Formula	Symmetry	System	Functional	Remark	ΔEf [eV/atom]	measured
CaLaIr3Rh	R-3m	-	DFT-r2SCAN	-	-0.66	-
NiP	Cmcm	-	SevenNet-0 (machine-learned potential)	-	-0.41	-
MoN5Ti4	I4/mmm	-	DFT-r2SCAN	-	-1.62	-
As3B4InN2	R3m	-	r2SCAN+rVV10	-	0.06	-
BCo6GeSi	P-6	spins ferromagnetic	RPA@PBEsol	doubtful: it includes the strain energy of another functional's geometry	-0.13	-
Al2O5Si	Pnnm	-	DFT-r2SCAN	-	-3.26	formation enthalpy = -2588.8 kJ/mol (andalusite, 298 K)
CrF4Pb	C2/m	-	DFT-r2SCAN	-	-2.64	-
CoFeNiPt	P2/m	-	PET-OMat-S (machine-learned potential)	-	-0.08	-
O6V3Zr	R-3	-	DFT-HSE06	doubtful: the run may have ended in a false, metastable or unconverged electronic or spin state	-2.75	-
CuKSe	P4/nmm	-	WC	doubtful: it includes the strain energy of another functional's geometry	-0.65	-
MgCd2Zn2O5	P1	P1 order	DFT-HSE06	-	-1.56	-
Fe2Mn2Ni3Pd	C2/m	-	DFT-PBEsol	-	0.00	-
Al5Cu3NiPt	P4mm	-	MACE-MPA-0 (machine-learned potential)	-	-0.43	-
HgMoO4	C2/c	-	DFT-r2SCAN	-	-1.60	-
Al2Ga5N5Sb2	R3m	-	DFT-r2SCAN	-	-0.49	-
Au2BiIn2	P3m1	-	PET-OMAD-S (machine-learned potential)	-	-0.03	-